Simulation summary

crystal	space group	case	theory	calculated minimum vertical band gap [eV]
Sn<sub>5</sub>ZnO<sub>6</sub>	Pmm2, orthorhombic	-1% strain applied along the [010] axis	r2SCAN+D3(BJ)	1.605
GeZrO<sub>3</sub>	I4/m, tetragonal	pressure: 1.5 GPa	HSE06@PBE	2.795
GeInSbTe4	-	2D slab, lattice fixed to that of GeBiSbTe4	GGA-PBE	0.751
ordered In<sub>0.5</sub>Al<sub>0.5</sub>P<sub>0.5</sub>Sb<sub>0.5</sub>	R3m, rhombohedral	-	r²SCAN	0.512
ZrRuN<sub>2</sub>	R-3m, rhombohedral	under +3.6% shear between [0001] and [1-100]	GW (G0W0 from PBE)	1.155
InAl<sub>2</sub>P<sub>3</sub>	P3m1, trigonal	in the InAl<sub>2</sub>As<sub>3</sub> lattice	GW (G0W0 from PBE)	1.915
InAl<sub>2</sub>Sb<sub>2</sub>As	Imm2, orthorhombic	-	HSE06@PBE	1.400
ordered In<sub>0.25</sub>Ga<sub>0.75</sub>P<sub>0.5</sub>As<sub>0.5</sub>	Pmm2, orthorhombic	+1% biaxial strain in (001), no Poisson relaxation	PBE0@PBE	1.966
SrPbTi<sub>2</sub>O<sub>6</sub>	P4/mmm, tetragonal	uniaxial strain ∥ [001]: -3%, transverse dimensions constant	WC	1.989
TiSi<sub>2</sub>O<sub>6</sub>	C2, monoclinic	biaxially strained by +1% in the (100) plane	HSE06+D3(BJ)-ATM	6.136
Hf2ZrTiO8	R3m	-	r2SCAN+D3(BJ)	2.427
Al2PAs	P3m1	-	PW91	1.946
ordered Ba<sub>0.5</sub>Ca<sub>0.5</sub>HfO<sub>3</sub>	Pm, monoclinic	in the BaCaTi<sub>2</sub>O<sub>6</sub> lattice	GGA-PBE	3.877
Li<sub>2</sub>Be<sub>2</sub>SiS	P4mm, tetragonal	-	GGA-PBE	0.952
Rb<sub>2</sub>BaMgP<sub>2</sub>O<sub>8</sub>	P-3m1, trigonal	-	HSE06@PBE	7.393
GaAl<sub>2</sub>PAs<sub>2</sub>	Imm2, orthorhombic	-	HSE06@PBE	2.293